DFT results

Task: estimate the LAK ΔSCF on r²SCAN geometries result for the O atom (of those within 4 Å) whose 1s level changes most at an O vacancy holding one H (charge +1) in a-InGaZnO4 (remark: not checked against measurements; a learned potential made the glass; without the cell's charged background, about 0.2 eV higher per unit of positive charge; some sites aren't minima in HSE06; some sites include a lasting rearrangement of the glass).
Answer: core-level O 1s binding-energy shift (relative to its element's mean in the defect-free film, mean over the 3 sites where it's bonded to 1 In and 3 Zn) 0.10 eV